Computed values

formula	case	functional	remark	electric quadrupole coupling constant C_Q of the O-17 nucleus [MHz]
amorphous-phase InGaZnO4	O atom (bonded to 1 In and 2 Ga; 2.56 Å from the defect) at an O vacancy holding one H (charge -1; as H on metal; the missing O was bonded to 1 In, 1 Ga and 1 Zn; nearest metals Ga at 1.7 Å, Zn at 1.7 Å, In at 2.4 Å, Ga at 2.6 Å and In at 2.9 Å)	LAK on r²SCAN geometries	such values missed their lab check; a learned potential made the glass; it may ionize in a larger cell; metals trap two of the electrons, and in HSE06 such forms are almost never as stable as charge +1	5.18